Calculated properties

r2SCAN+D3(BJ) run on TiHfTaSe6 (P1) finished: length of lattice vector a = 3.590 Å, cell length b = 6.169 Å, unit cell dimension c = 9.513 Å